When an O atom (bonded to C and Si) of intact adsorbed Si(OEt)4 on clean (110)-oriented RuAl surface (adsorbate coverage of 1.00 per nm²) is calculated with PBEsol ΔSCF on r²SCAN+rVV10 geometries (remark: its lab check passed, but had no case like this; at best metastable, as a reacted form is lower), the O 1s binding energy (referenced to the Fermi level, calibrated to one measured line) is 531.84 eV.

We ran ωB97M-V/SMD//B3LYP-D4 with no outer waters on the aqueous conversion of [Ru(OH)3(H2O)3]⁺ (octahedral, triplet) to [Ru(OH)3(H2O)2]⁺ (trigonal bipyramidal, singlet) (balanced by liquid water) (remark: not checked against measurements) and found that its standard free energy change ΔG° at 25 °C is -13.7 kJ mol⁻¹.

We ran HSE06-D3(BJ)//r²SCAN+rVV10 on the etch step F2(g) → F (on a further Si and a further Si) + F (on a further Si), with the surface's Si-Si and Si-Si parted (the first reaction of F2 near the Si-O back bond of (*O)(*Si)(*SiH)SiH; O inserted in one of its back bonds) on Si(100)-(2×1), with one H on each dimer atom (1.18 nm² cell) (remark: not checked against measurements) and found that its relative energy of the product (separated reactants = 0) is -5.23 eV.

We ran PBEsol ΔSCF on r²SCAN+rVV10 geometries on a C atom (in C8H10O2Ru; bonded to 3 C and Ru; one of 2 alike) of the adsorbed product of the step Ru(dmbd)(CO)3 → Ru(dmbd)(CO)2* + CO* (dmbd = 2,3-dimethylbutadiene) on Co(0001) (clean surface) (adsorbate coverage of 1.19 per nm²) (remark: its lab check passed, but had no case like this; the product may have lower forms; a charge-transfer final state, so the main line may lie higher) and found that its C 1s binding energy (referenced to the Fermi level, calibrated to one measured line) is 284.72 eV.

We ran r²SCAN+rVV10 on a β-Ga2O3 film (C2/m phase, (100) orientation, free-standing, 6 cation layers) (orientation referred to a 12.2 Å × 3.0 Å × 5.8 Å cell, 2×1 periodic cell, after adsorption of 4 HF per 35 Å² on each face) (remark: not checked against measurements) and found that its effective coordination number (ECN) in cation layer 1 from the surface, top and bottom averaged is 4.7, its effective coordination number (ECN) in cation layer 2 from the surface, top and bottom averaged is 4.9 and its effective coordination number (ECN) in cation layer 3 from the surface, top and bottom averaged is 4.9.

When the reaction Ni(dmap)* → Ni(CH3N(CH3)CH2C(CH3)O)* + H* on Ni-terminated δ-Ni2Si(100) (axes b < a < c) (dmap: 1-dimethylamino-2-propoxide) is calculated with rev-vdW-DF2 (remark: this method missed its lab check), the energy barrier for the surface reaction from the adsorbed initial state is 0.81 eV.

When the reaction MoO2Cl2 → MoO2Cl* + Cl* (dissociative adsorption) on bare Cu(110) (1.08 nm² cell) is calculated with r²SCAN+rVV10 (remark: not checked against measurements), the reactant adsorption energy (negative if bound) is -2.80 eV and the product energy referenced to the separated reactants is -2.93 eV.

We ran r²SCAN-D4//ωB97X-D3(BJ) on gaseous InMe2(NSi2H6) (name: (disilylamido)dimethylindium) (remark: not checked against measurements) and found that its ionization energy without geometry relaxation is 8.63 eV, its adiabatic ionization energy is 7.96 eV, its adiabatic electron affinity is 0.98 eV and its anion vertical detachment energy is 1.85 eV.

We ran PBE0-D3(BJ)//ωB97X-D3(BJ) on SeBr4 → SeBr3 + Br (gas phase) (remark: not checked against measurements) and found that its dissociation energy at 0 K is 1.26 eV.

When the etch step (*N)SiF3 + HCl(g) + H2O(g) → *NH + H2O(g) + SiClF3(g) (HCl breaking the last Si-N back bond, with H2O as the proton's relay; once the site has reacted with 2 HF; the site also has a dative bond) on β-Si3N4(0001) with 6.0 NH2 and 6.0 NH per nm² (1.50 nm² cell) is calculated with r²SCAN+rVV10 (remark: other bonds change too; the reference surface relaxed to a lower form; the saddle covers only a later part of the step), the Bader charge on the reacting Si atom in the transition state is 3.32 e, the Bader charge on the reacting N atom in the transition state is -2.29 e, the Bader charge on the reacting Cl atom in the transition state is -0.72 e and the Bader charge on the reacting O atom in the transition state is -1.20 e.

We ran r2SCAN on N on O's site next to Sn on In's site in bixbyite In2O3 [Ia-3] (charge 0, on the In site with 6 O at 2.18 Å, atom: N with 1 Sn at 2.07 Å and 3 In at 2.12 to 2.19 Å, part of the defect) and found that its ground-state partial charge on nitrogen from Bader analysis is -1.51 e.

When an F atom (bonded to C; one of 5 alike) of intact adsorbed hexafluorobutadiene on O-covered Ir(111) (0.25 ML, fcc sites, 2×2) (adsorbate coverage of 0.98 per nm²) is calculated with r²SCAN ΔSCF on r²SCAN+rVV10 geometries (remark: not checked against measurements; at best metastable, as a reacted form is lower; a bond of the surface opens), the F 1s binding energy shift relative to F bonded to C in gas-phase C4F6 (1.31 Å from its heavy neighbor), with the adsorbate-free surface's work function added is -3.07 eV, the initial-state part of the F 1s shift (relative to F bonded to C in gaseous C4F6, 1.31 Å from its heavy neighbour, after adding the adsorbate-free surface's work function) is -1.01 eV and the final-state (screening) part of the F 1s shift (relative to F bonded to C in gaseous C4F6, 1.31 Å from its heavy neighbour, after adding the adsorbate-free surface's work function) is -2.06 eV.

We ran r²SCAN+rVV10 on a short-circuited TaC(111)/Al0.75Sc0.25N(0001)/TaC(111) capacitor with a wurtzite film and C-terminated electrodes (single-domain ordered alloy film of 8 cation planes, less abundant cation in zigzag chains, atomically sharp contacts to rock-salt TaC strained to the film, first plane at the interface P points away from) (remark: not checked against measurements) and found that its out-of-plane polar cation–anion displacement in cation layer 1 is 0.44 Å, its out-of-plane polar cation–anion displacement in cation layer 2 is 0.59 Å, its out-of-plane polar cation–anion displacement in cation layer 3 is 0.57 Å, its out-of-plane polar cation–anion displacement in cation layer 4 is 0.56 Å, its out-of-plane polar cation–anion displacement in cation layer 5 is 0.56 Å and its out-of-plane polar cation–anion displacement in cation layer 6 is 0.56 Å.

We ran harmonic transition-state theory on RPBE//rev-vdW-DF2 on the reaction MoH2(EtCp)2* + O* → MoH2(cyclo[C(CH2CH2)CHCHCHCH])(EtCp)* + OH* on Mo(110) and found that its log10 k_fwd (s⁻¹ per site, unit coverages) at 200 °C is -13.0, its log10 k_fwd (s⁻¹ per site, unit coverages) at 300 °C is -8.6, its log10 k_fwd (s⁻¹ per site, unit coverages) at 400 °C is -5.4 and its common logarithm of the rate constant of the back reaction in s⁻¹ per site, at 300 °C and unit coverages is 0.3.

We ran r²SCAN on r²SCAN+rVV10 geometries on a freestanding (112)-oriented tetragonal HfO2 (P42/nmc) thin film with a thickness of 8 cation layers (hkl in the 3.6 × 3.6 × 5.2 Å cell setting, 1 HF/36 Å² adsorbed on each face) (remark: not checked against measurements; it may have no barrier to the lower form; sensitive to the arrangement of H; only metastable) and found that its magnitude of the vacuum-level offset between the two faces is 0.00 eV.

When hydrogen interstitial (H_i) in amorphous Ga-Zn oxide with Ga:Zn = 1:2 (q = 0, H bound to 3 Zn at 1.78/1.81/1.98 Å, closest H···O contact 2.46 Å) is calculated with r2SCAN (remark: a learned potential made the glass), the net atomic charge of H from Bader analysis is -0.28 e.